Computed values

| crystal | space group | case | theory | remark | result |
|---|---|---|---|---|---|
| tetragonal AgCuIn₂Se₄(100) | I4̄2m | 8.9-Å-thick slab | r²SCAN | - | VBM depth below vacuum 5.67 eV |
| hexagonal Ti₂Ge(101̄0) | P6̄2m | 6.0-Å-thick slab | r²SCAN | - | electronic DOS in a window of about ±0.2 eV centered on the Fermi energy 1.548 states/eV per atom |
| monoclinic La₄RhIn(001) | C2/c | 5.6-Å-thick slab | PBEsol | - | workfunction 2.66 eV |
| Ta2Se | P4/nmm | W substituting for Ta (14-fold site), 1 in 16 | r2SCAN+D3(BJ) | - | electronic DOS in a window of about ±0.4 eV centered on the Fermi energy 0.565 states/eV per atom |
| hexagonal Sc₂Co₃Ga(101̄0) | P6₃/mmc | 4.3-Å-thick slab | HSE06 | - | electronic DOS in a window of about ±0.2 eV centered on the Fermi energy 0.394 states/eV per atom; spin polarization ratio near the Fermi energy -18.40 %; highest spin magnetic moment among all atomic sites 1.983 Bohr magnetons |
| Ru2CoCuAl2 | P4/mmm | (110) surface, 8.2 Å film | HISS | doubtful: it includes the strain energy of another functional's geometry | surface energy σ 2.08 J m⁻² |
| orthorhombic Fe₃Al₂B₂(110) | Cmmm | 8.5-Å-thick slab | HISS | - | magnetic moment 0.89 Bohr magnetons per atom |
| monoclinic Y₅S₆ | C2/m | - | PBEsol | - | lowest zone-center optical phonon frequency (negative if imaginary) 117.6 cm-1 |
| tetragonal Ti₄RhPd | P4/mmm | neutral rhodium vacancy defect (Vac(Rh)), 54-atom host supercell, chemical potentials taken from the elemental phases | r²SCAN | - | formation enthalpy 2.78 eV |
| TaPd9Zn2 | P4/mmm | neutral Pd vacancy (site 4 of 4), 48-atom cell | r²SCAN | - | electronic DOS in a window of about ±0.4 eV centered on the Fermi energy 0.642 states/eV per atom |
| cubic Ba₃MgO | Pm3̄m | sulfur dopant on an oxygen site (S(O)), 1/8 substitution | HSEsol | - | electronic DOS in a window of about ±0.4 eV centered on the Fermi energy 0.786 states/eV per atom |
| monoclinic ordered Sn₀.₄Ge₀.₂Si₀.₄ | C2/m | phosphorus dopant on a germanium site (P(Ge)), 1/6 substitution | optB86b-vdW | doubtful: it includes the strain energy of another functional's geometry | ΔE_sub 0.21 eV |